Simulation summary

- (111̄)-oriented Cu₂GeHgSSe₃ surface in Cm, terminated by half a plane of Hg over S and, on the other side, terminated by half a plane of Hg over Se: DFT (r2SCAN) average surface formation energy 0.40 J/m2, azimuthally averaged mean surface stress (tensile > 0) -0.3 N/m
- (311)-oriented Cr₄GaNiSe₈ surface in F4̄3m, terminated by Se (out of 3 Se) over Se, Ga and 2 Cr and, on the other side, terminated by Cr over 2 Se (out of 3 Se) and Cr: DFT (r2SCAN) average surface formation energy 0.62 J/m2, azimuthally averaged mean surface stress (tensile > 0) -0.1 N/m
- (001)-oriented AgCuGeTe₄Zn surface in I4̄, terminated by half a plane of Te over AgCu and, on the other side, terminated by half a plane of Te over ZnGe: r2SCAN+rVV10 average surface formation energy 0.64 J/m2, azimuthally averaged mean surface stress (tensile > 0) 0.4 N/m
- (011)-oriented LaO₂₄Y₁₅ surface in C2, terminated by 2 O over 4 O and, on the other side, terminated by 3 O over 6 O: DFT (r2SCAN) average surface formation energy 1.03 J/m2, ESS − EV (filled surface states) 0.51 eV, depth of empty surface states below the conduction band minimum 0.53 eV, azimuthally averaged mean surface stress (tensile > 0) 0.8 N/m
- Heusler Co2MnGa in Fm-3m, (111) surface, ending in half a plane of Co over Mn and, on the other side, ending in half a plane of Co over Ga: DFT (r2SCAN) average surface formation energy 2.33 J/m2, azimuthally averaged mean surface stress (tensile > 0) 0.5 N/m
- L12 Mn3Ir in Pm-3m, (110) surface, ending in 2 Mn over MnIr and, on the other side, ending in MnIr over 2 Mn: DFT (r2SCAN) average surface formation energy 2.18 J/m2, azimuthally averaged mean surface stress (tensile > 0) 1.2 N/m
- (0001)-oriented Sb₃Sn₃Y₁₀ surface in P6̄2m, terminated by half a plane of Y over Y₃Sb₃ and, on the other side, terminated by half a plane of Y over Y₃Sn₃: DFT (r2SCAN) average surface formation energy 1.06 J/m2, azimuthally averaged mean surface stress (tensile > 0) 0.6 N/m
- (103)-oriented CSb₂Sc₄ surface in I4/mmm, terminated by Sc over ScC and, on the other side, terminated by Sb over Sc: DFT (r2SCAN) average surface formation energy 1.20 J/m2, azimuthally averaged mean surface stress (tensile > 0) 0.8 N/m
- HfFe6Ga6 in Immm, (011) surface, ending in 2 Fe over 2 Ga and, on the other side, ending in 2 Ga over Fe: DFT (r2SCAN) average surface formation energy 1.92 J/m2, azimuthally averaged mean surface stress (tensile > 0) 1.7 N/m
- (101̄0)-oriented B₆Nb₂Ta surface in P6/mmm, terminated by B (out of 3 B) over B (out of 3 B) and TaNb₂ and, on the other side, terminated by 2 B (out of 3 B) over 2 B (out of 3 B) and TaNb₂: DFT (r2SCAN) average surface formation energy 3.13 J/m2, azimuthally averaged mean surface stress (tensile > 0) 2.2 N/m
- (001)-oriented BaO₁₆V₈ surface in P1̄, terminated by 2 O over 2 O and 2 V and, on the other side, terminated by 2 O over 2 V: DFT (r2SCAN) average surface formation energy 0.99 J/m2, azimuthally averaged mean surface stress (tensile > 0) -0.6 N/m
- (101)-oriented BaGa₂SiZn surface in Imm2, terminated by Zn over Ga and, on the other side, terminated by Ba over Ga: DFT (r2SCAN) average surface formation energy 0.86 J/m2, azimuthally averaged mean surface stress (tensile > 0) 1.4 N/m
- TmPd2Si2 in I4/mmm, (101) surface, ending in Pd over Si and, on the other side, ending in Tm over Pd: DFT (r2SCAN) average surface formation energy 1.66 J/m2, azimuthally averaged mean surface stress (tensile > 0) 0.7 N/m
- Sr2Pd2Ge in Fdd2, (100) surface, ending in Ge over Sr and, on the other side, ending in SrPd over SrPd and Ge: DFT (r2SCAN) average surface formation energy 0.86 J/m2, azimuthally averaged mean surface stress (tensile > 0) 0.9 N/m
- BaVO3 in Pm-3m, (100) surface, ending in BaO over VO2 and, on the other side, ending in VO2 over BaO: DFT (r2SCAN) average surface formation energy 1.12 J/m2, azimuthally averaged mean surface stress (tensile > 0) 2.8 N/m
- (101̄1)-oriented 4H-BaMn₂O₆Sr surface, terminated by BaO₂ (out of BaO₃) over Sr and, on the other side, terminated by O (out of BaO₃) over Sr: r2SCAN+U average surface formation energy 1.16 J/m2, ESS − EV (filled surface states) 0.22 eV, depth of empty surface states below the conduction band minimum 0.52 eV, azimuthally averaged mean surface stress (tensile > 0) 0.3 N/m
- Mg10Ir19B16 in I-43m, (110) surface, ending in Mg4Ir3B4 over 2 Ir and, on the other side, ending in 2 Ir over B, Ir2B2 and MgIr2B: DFT (r2SCAN) average surface formation energy 1.95 J/m2, azimuthally averaged mean surface stress (tensile > 0) 1.4 N/m
- (001)-oriented BaIn₂La₂O₇ surface in P4₂/mnm, terminated by Ba₂O₂ over O and, on the other side, terminated by O over 2 In: DFT (r2SCAN) average surface formation energy 0.97 J/m2, depth of empty surface states below the conduction band minimum 1.11 eV, azimuthally averaged mean surface stress (tensile > 0) 1.0 N/m
- (110)-oriented BNbPt surface in Cmcm, terminated by Nb over Nb and, on the other side, terminated by Pt over B: DFT (r2SCAN) average surface formation energy 2.98 J/m2, azimuthally averaged mean surface stress (tensile > 0) 2.7 N/m
- Au3In in Pmmn, (010) surface, ending in AuIn over 2 Au and, on the other side, ending in 2 Au over AuIn: DFT (r2SCAN) average surface formation energy 0.77 J/m2, azimuthally averaged mean surface stress (tensile > 0) -0.2 N/m
- (101)-oriented AuCaSi₂Zn surface in I4̄m2, terminated by Ca over Au and, on the other side, terminated by Zn over Si: DFT (r2SCAN) average surface formation energy 1.02 J/m2, azimuthally averaged mean surface stress (tensile > 0) 0.6 N/m
- NdCoC2 in Cc, (110) surface, ending in half a plane of Nd over Co and, on the other side, ending in half a plane of Nd over Nd and C: DFT (r2SCAN) average surface formation energy 1.81 J/m2, azimuthally averaged mean surface stress (tensile > 0) 0.8 N/m
- Zr2TiPd4As4 in Pm, (100) surface, ending in Ti over Pd and, on the other side, ending in Pd over As, As, Pd, Zr, Zr, Pd, As, As, Pd and Ti: DFT (r2SCAN) average surface formation energy 1.17 J/m2, azimuthally averaged mean surface stress (tensile > 0) -1.3 N/m
- CdZnSe2 in P-4m2, (100) surface, ending in ZnSe over CdSe and, on the other side, ending in CdSe over ZnSe: r2SCAN+rVV10 average surface formation energy 0.50 J/m2, azimuthally averaged mean surface stress (tensile > 0) 0.4 N/m
- (101̄1)-oriented MoNiP₈ surface in P3̄1c, terminated by 2 P over P and, on the other side, terminated by 3 P over P: DFT (r2SCAN) average surface formation energy 1.20 J/m2, azimuthally averaged mean surface stress (tensile > 0) 1.4 N/m
- (110)-oriented Ga₇Pd₃ surface in Im3̄m, terminated by Ga over Pd and, on the other side, terminated by Pd over Ga: DFT (r2SCAN) average surface formation energy 1.08 J/m2, azimuthally averaged mean surface stress (tensile > 0) 0.0 N/m
- Ti7SiN8 in Fm-3m, (311) surface, ending in half a plane of Ti over N: DFT (r2SCAN) average surface formation energy 2.32 J/m2, azimuthally averaged mean surface stress (tensile > 0) 0.9 N/m
- (001)-oriented CoHo₂In₈ surface in P4/mmm, terminated by 2 In over HoIn and, on the other side, terminated by HoIn over 2 In: DFT (r2SCAN) average surface formation energy 0.85 J/m2, azimuthally averaged mean surface stress (tensile > 0) 1.7 N/m
- (0001)-oriented MoRu₃ surface in P6̄m2, terminated by Ru over Ru and Mo and, on the other side, terminated by Ru over Mo: DFT (r2SCAN) average surface formation energy 2.44 J/m2, azimuthally averaged mean surface stress (tensile > 0) 2.1 N/m
- (101)-oriented Ge₃Y₂ surface in Immm, terminated by Ge over Y and, on the other side, terminated by Y over 2 Ge: DFT (r2SCAN) average surface formation energy 1.06 J/m2, azimuthally averaged mean surface stress (tensile > 0) 1.0 N/m
- LaNiBi in F-43m, (111) surface, ending in Bi over Ni and, on the other side, ending in La over Ni: DFT (r2SCAN) average surface formation energy 1.35 J/m2, azimuthally averaged mean surface stress (tensile > 0) 1.3 N/m
- (111)-oriented CuPt₇ surface in Fm3̄m, terminated by Pt₃Cu over 4 Pt and, on the other side, terminated by 4 Pt over Pt₃Cu: DFT (r2SCAN) average surface formation energy 1.72 J/m2, azimuthally averaged mean surface stress (tensile > 0) 4.6 N/m